DFT results

crystal  case  theory  remark  result
gaseous RuFCl2  name: dichlorofluororuthenium  ωB97M-V//ωB97X-D3(BJ)  a ground state's spin is unsure  energy change on structural relaxation of the cation after vertical ionization -0.17 eV
gaseous ZnCpMe  name: (cyclopentadienyl)(methyl)zinc  ωB97M-V//ωB97X-D3(BJ)  -  ΔE for cation relaxation from the neutral equilibrium structure to a rearranged structure -0.42 eV
gaseous WF4Cl  name: chlorotetrafluorotungsten  ωB97M-V//ωB97X-D3(BJ)  -  energy change on structural relaxation of the cation after vertical ionization -0.48 eV; E(anion, optimized) − E(anion, neutral geometry) -0.93 eV
gaseous Sn(nBu)Cl3  name: butyltrichlorotin  ωB97M-V//ωB97X-D3(BJ)  -  energy change on structural relaxation of the cation after vertical ionization -0.78 eV; E(anion, optimized) − E(anion, neutral geometry) -1.50 eV
gaseous GeCl2  name: germanium dichloride  ωB97M-V//ωB97X-D3(BJ)  -  energy change on structural relaxation of the cation after vertical ionization -0.34 eV; E(anion, optimized) − E(anion, neutral geometry) -0.27 eV
gaseous Ru(CO)3(NH3)  name: amminetricarbonylruthenium  ωB97M-V//ωB97X-D3(BJ)  -  energy change on structural relaxation of the cation after vertical ionization -0.90 eV; E(anion, optimized) − E(anion, neutral geometry) -0.19 eV
gaseous Si(NiPr2)  name: (diisopropylamido)silicon  ωB97M-V//ωB97X-D3(BJ)  -  energy change on structural relaxation of the cation after vertical ionization -0.37 eV
gaseous MoCp(NH2)2  name: diamido(cyclopentadienyl)molybdenum  ωB97M-V//ωB97X-D3(BJ)  a ground state's spin is unsure  energy change on structural relaxation of the cation after vertical ionization -0.42 eV; E(anion, optimized) − E(anion, neutral geometry) -0.07 eV
gaseous BH2(NEtMe)  name: (ethylmethylamino)borane  ωB97M-V//ωB97X-D3(BJ)  -  energy change on structural relaxation of the cation after vertical ionization -0.38 eV
gaseous MoCl4(NH2)  name: amidotetrachloromolybdenum  ωB97M-V//ωB97X-D3(BJ)  -  energy change on structural relaxation of the cation after vertical ionization -0.20 eV; E(anion, optimized) − E(anion, neutral geometry) -0.32 eV
gaseous IrBr(CO)2  name: bromodicarbonyliridium  ωB97M-V//ωB97X-D3(BJ)  -  energy change on structural relaxation of the cation after vertical ionization -0.31 eV; E(anion, optimized) − E(anion, neutral geometry) -0.42 eV
gaseous LuH  name: lutetium monohydride  ωB97M-V//ωB97X-D3(BJ)  -  energy change on structural relaxation of the cation after vertical ionization -0.02 eV
gaseous W(CO)4(PF3)  name: tetracarbonyl(trifluorophosphine)tungsten  ωB97M-V//ωB97X-D3(BJ)  -  energy change on structural relaxation of the cation after vertical ionization -0.29 eV; E(anion, optimized) − E(anion, neutral geometry) -0.25 eV
gaseous Ta(NtBu)(OH)3  name: (tert-butylimido)trihydroxotantalum  ωB97M-V//ωB97X-D3(BJ)  -  energy change on structural relaxation of the cation after vertical ionization -0.83 eV
gaseous AgH  name: silver monohydride  ωB97M-V//ωB97X-D3(BJ)  -  energy change on structural relaxation of the cation after vertical ionization -0.01 eV; E(anion, optimized) − E(anion, neutral geometry) -0.04 eV
gaseous CoCl2(OH)  name: dichloro(hydroxo)cobalt  ωB97M-V//ωB97X-D3(BJ)  -  ΔE for cation relaxation from the neutral equilibrium structure to a rearranged structure -0.78 eV; E(anion, optimized) − E(anion, neutral geometry) -0.33 eV